Simulation summary

stannite Cu2HgSiTe4 in I-42m, No. 121, (100) surface, 15.2 Å slab by HSE12 → valence band maximum below the vacuum level 5.1 eV